Computed values

Compound & Space group & Theory & Result \\
\hline
HgZn$_{3}$Se$_{4}$ & Cm, monoclinic & GGA-PBEsol & ΔH$_{f}$ -0.54 eV atom⁻¹ \\
TiWCo$_{4}$ & F$\bar{4}$3m, cubic & r²SCAN & magnetization M 1.08 μ_B/atom \\